DFT results

amorphous InGaZnO4 with a low mass density of 5.24 g cm⁻³, O vacancy holding one H (charge 0; as H on metal; the missing O was bonded to 2 In and 2 Zn; nearest metals In at 1.8 Å, In at 2.2 Å, Zn at 2.3 Å, Zn at 2.5 Å and Ga at 4.0 Å) by LAK on r²SCAN geometries (remark: not checked against measurements; a learned potential made the glass; this form is never the stable one in HSE06) => standard deviation σ of the entire In, Ga and H hyperfine pattern in ESR 430.6 mT, square root of the second central moment of the full EPR spectrum due to In, Ga and H hyperfine interactions without the nucleus contributing most 90.5 mT, spin PR (fraction of the ~170-atom supercell) 0.045
amorphous oxide of Ga and Zn in the atomic ratio 1:2, O vacancy (charge +1; the missing O was bonded to 1 Ga and 3 Zn; nearest metals Ga at 1.6 Å, Zn at 2.0 Å, Zn at 2.2 Å, Zn at 2.3 Å and Zn at 3.2 Å) by HSE06 on r²SCAN geometries (remark: not checked against measurements; a learned potential made the glass; this form is never the stable one in HSE06) => standard deviation σ of the entire In, Ga and H hyperfine pattern in ESR 68.8 mT, square root of the second central moment of the full EPR spectrum due to In, Ga and H hyperfine interactions without the nucleus contributing most 3.8 mT, spin PR (fraction of the ~160-atom supercell) 0.038